Computed values

Formula & Symmetry & Theory & Bulk modulus B [GPa] \\
\hline
Nb$_3$Fe$_8$Ir & P3m1, #156 & r²SCAN & 175 \\
Sc$_5$W$_2$C$_7$ & Cmmm, #65 & r²SCAN & 183 \\